[r2SCAN] D011 NiAl3(001) surface, 12.0 Å film: average distance from each atom to its closest neighbor = 2.385 Å, film thickness t from the outermost nuclear positions = 10.32 Å, shortest interatomic contact = 2.289 Å
[r2SCAN] monoclinic NiCo2Se4 (C2/m), (001) surface, 10.5 Å film: average distance from each atom to its closest neighbor = 2.289 Å, film thickness t from the outermost nuclear positions = 9.965 Å, shortest interatomic contact = 2.220 Å
[r²SCAN+D3(BJ)] monoclinic V2CrS6 (C2/m, No. 12), atomically thin sheet, 1 layer: average distance from each atom to its closest neighbor = 2.343 Å, vertical height h between the lowest and highest atoms = 2.888 Å, unit-cell parameter a = 3.260 Å, lattice parameter b = 17.04 Å
[r2SCAN] W5Ag2 (C2/m), (110) surface, 8.7 Å film: average distance from each atom to its closest neighbor = 2.589 Å, film thickness t from the outermost nuclear positions = 7.482 Å, shortest interatomic contact = 2.456 Å
[PBEsol] monoclinic BaSr4Ca8(100) surface (C2/m, No. 12), 18.9 Å film: average distance from each atom to its closest neighbor = 3.860 Å, film thickness t from the outermost nuclear positions = 18.17 Å, shortest interatomic contact = 3.703 Å
[r2SCAN] Fe2CoNi3 (Cmmm), (010) surface, 20.9 Å film: average distance from each atom to its closest neighbor = 2.456 Å, film thickness t from the outermost nuclear positions = 19.36 Å, shortest interatomic contact = 2.427 Å
[r2SCAN] AlBiS2 (R-3m), (11-20) surface, 7.0 Å film: average distance from each atom to its closest neighbor = 2.412 Å, film thickness t from the outermost nuclear positions = 6.206 Å, shortest interatomic contact = 2.259 Å
[r²SCAN+D3(BJ)] monoclinic NbMo4SSe9 (Cm, No. 8), atomically thin sheet, 2 layers: average distance from each atom to its closest neighbor = 2.498 Å, vertical height h between the lowest and highest atoms = 9.705 Å, average layer spacing d_avg = 6.331 Å
[HSE06] hexagonal BaCaS2(11-20) surface (P63/mmc, No. 194), 10.4 Å film: average distance from each atom to its closest neighbor = 2.824 Å, film thickness t from the outermost nuclear positions = 8.748 Å, shortest interatomic contact = 2.711 Å
[r2SCAN] Y3Rh2NiIn3 (P-62m), (10-10) surface, 19.3 Å film: average distance from each atom to its closest neighbor = 2.779 Å, film thickness t from the outermost nuclear positions = 17.80 Å, shortest interatomic contact = 2.654 Å
[r²SCAN+D3(BJ)] TiSTe (P2/m), sheet, 2 layers: average distance from each atom to its closest neighbor = 2.530 Å, vertical height h between the lowest and highest atoms = 10.18 Å, average layer spacing d_avg = 6.451 Å
[r2SCAN] orthorhombic Pt2Al(100) surface (Pnma, No. 62), 5.4 Å film: average distance from each atom to its closest neighbor = 2.524 Å, film thickness t from the outermost nuclear positions = 4.807 Å, shortest interatomic contact = 2.489 Å
[PBEsol] AlSiO3, (10-10) film, about 8 Å thick (on the ordered crystal's own axes), with Te for the outermost O: average distance from each atom to its closest neighbor = 1.868 Å, vertical height h between the lowest and highest atoms = 8.948 Å, nearest-neighbour separation between a substitutional atom and the host film = 2.431 Å
[r2SCAN] orthorhombic NbPt2(110) surface (Immm, No. 71), 11.4 Å film: average distance from each atom to its closest neighbor = 2.714 Å, film thickness t from the outermost nuclear positions = 9.106 Å, shortest interatomic contact = 2.691 Å
[r²SCAN+D3(BJ)] monoclinic Sn5S8Se2 (C2/m, No. 12), atomically thin sheet, 2 layers: average distance from each atom to its closest neighbor = 2.582 Å, vertical height h between the lowest and highest atoms = 9.308 Å, average layer spacing d_avg = 6.026 Å
[r2SCAN] hexagonal TaSn2(0001) surface (P6422, No. 181), 14.8 Å film: average distance from each atom to its closest neighbor = 2.842 Å, film thickness t from the outermost nuclear positions = 12.84 Å, shortest interatomic contact = 2.742 Å
[r2SCAN] Cu2HgGeSSe3 (Cm), (010) surface, 16.1 Å film: average distance from each atom to its closest neighbor = 2.335 Å, film thickness t from the outermost nuclear positions = 16.35 Å, shortest interatomic contact = 2.123 Å
[r2SCAN] rhombohedral Ni2AuIn4(10-11) surface (R-3m, No. 166), 3.6 Å film: average distance from each atom to its closest neighbor = 2.577 Å, film thickness t from the outermost nuclear positions = 1.803 Å, shortest interatomic contact = 2.540 Å
[PBEsol] ThPo2Br2 (C2/m), (001) surface, 20.2 Å film: average distance from each atom to its closest neighbor = 2.943 Å, film thickness t from the outermost nuclear positions = 18.36 Å, shortest interatomic contact = 2.888 Å
[r2SCAN] tetragonal NiAgCu2(100) surface (I4/mmm, No. 139), 9.3 Å film: average distance from each atom to its closest neighbor = 2.538 Å, film thickness t from the outermost nuclear positions = 7.814 Å, shortest interatomic contact = 2.494 Å
[r2SCAN] monoclinic MgSn2(001) surface (C2/m, No. 12), 8.6 Å film: average distance from each atom to its closest neighbor = 3.068 Å, film thickness t from the outermost nuclear positions = 6.711 Å, shortest interatomic contact = 3.029 Å
[r2SCAN] Ti3GaC (P4/mbm), (100) surface, 8.7 Å film: average distance from each atom to its closest neighbor = 2.175 Å, film thickness t from the outermost nuclear positions = 7.933 Å, shortest interatomic contact = 1.942 Å
[r2SCAN] tetragonal CaNi4Si2(001) surface (P42/mnm, No. 136), 7.2 Å film: average distance from each atom to its closest neighbor = 2.352 Å, film thickness t from the outermost nuclear positions = 6.094 Å, shortest interatomic contact = 2.229 Å
[r2SCAN] tetragonal Rb3O4F(100) surface (I4/mmm, No. 139), 6.1 Å film: average distance from each atom to its closest neighbor = 2.028 Å, film thickness t from the outermost nuclear positions = 4.048 Å, shortest interatomic contact = 1.312 Å